Calculated properties

Crystal	Symmetry	Theory	Bulk modulus [GPa]
Sr3Ca2Al5Sn	P-6m2, #187	PET-OMat-S (machine-learned potential)	35